Computed values

We ran PBEsol on r2SCAN+rVV10 geometries on a free-standing (101) slab of tetragonal (P42/nmc) HfO2 with 6 cation layers (indexed on a 3.6 × 3.6 × 5.2 Å cell, bare, doped with 1 Zr for Hf per 45 Å² cell, dopants in the outermost cation layer) (remark: not checked against measurements; the doped film is only metastable) and found that its solution energy (taking up monoclinic ZrO2 and giving off monoclinic HfO2) is -0.145 eV per Zr and its Δ(E_vac,near − E_vac,far) on doping (faces near to and far from the dopants) is -0.03 eV.